First-principles data

At the DFT-LDA level, BiSbV₂O₈ (P2, No. 3) (+4.5% (100) biaxial strain, out-of-plane dimension fixed) shows an energy relative to the unstrained cell of 16.83 meV/atom and a mean in-plane stress, positive in tension of 3.703 GPa. At the MS2 level, Ga2BP3 (P3m1) (-1.5% biaxial strain in the (0001) plane) shows an energy relative to the unstrained cell of 5.684 meV/atom and a mean in-plane stress, positive in tension of -3.470 GPa. According to DFT-LDA, rock-salt BaTe (Fm3̄m, No. 225) (+0.75% (001) biaxial strain) has an energy relative to the unstrained cell of 1.413 meV/atom and a mean in-plane stress, positive in tension of 0.737 GPa. At the GGA-PBEsol level, Sr6Ca2N4Se (R3m) (+1.6% biaxial strain in the (0001) plane, other dimensions held) shows an energy relative to the unstrained cell of 3.828 meV/atom and a mean in-plane stress, positive in tension of 1.431 GPa. At the r2SCAN+rVV10+SOC level, Mg₂Pb₂SnS₅ (R3m, No. 160) (-1.2% [0001] uniaxial strain) shows an energy relative to the unstrained cell of 0.806 meV/atom and a uniaxial stress, positive in tension of -0.950 GPa. At the Stillinger-Weber (force field) level, CdZnS₂ (R3m, No. 160) (uniaxial ε_[0001] = -2.4%, ε⊥ = 0) shows an energy relative to the unstrained cell of 5.997 meV/atom and a uniaxial stress, positive in tension of -3.769 GPa. At the r²SCAN level, GePb2Si2C4Sn (P1) (-1% uniaxial strain along [001]) shows an energy relative to the unstrained cell of 1.101 meV/atom and a uniaxial stress, positive in tension of -2.182 GPa. At the GGA-PBEsol level, SiSn (P6̄m2, No. 187) (+0.8% (0001) biaxial strain) shows an energy relative to the unstrained cell of 1.469 meV/atom and a mean in-plane stress, positive in tension of 1.140 GPa. At the GGA-PBEsol level, Cs₂SeI₄ (I4/mmm, No. 139) (+1.2% (001) biaxial strain) shows an energy relative to the unstrained cell of 0.514 meV/atom and a mean in-plane stress, positive in tension of 0.134 GPa. At the PET-OMat-S (machine-learned potential) level, L12 Pt3In (Pm-3m) (+1.2% uniaxial strain along [001]) shows an energy relative to the unstrained cell of 0.735 meV/atom and a uniaxial stress, positive in tension of 1.210 GPa. At the GGA-PBEsol level, CsRb₂BiF₆ (R3, No. 146) (+1% (0001) biaxial strain) shows an energy relative to the unstrained cell of 0.644 meV/atom and a mean in-plane stress, positive in tension of 0.446 GPa. According to bond-order (force field), zinc-blende ZnTe ([110], [001] shear strain component = +1.5%) has an energy relative to the unstrained cell of 0.508 meV/atom and a shear stress of 0.396 GPa.